Computed values

Formula & Symmetry & Theory & G$_{VRH}$ [GPa] & VRH-averaged elastic modulus E [GPa] & C$_{11}$ [GPa] & C$_{12}$ [GPa] & C$_{13}$ [GPa] \\
\hline
ordered InTe$_{0.25}$Se$_{0.5}$S$_{0.25}$ & P3m1 & PBE+D3(BJ) & 14.08 & 35.88 & 60.19 & 19.46 & 12.99 \\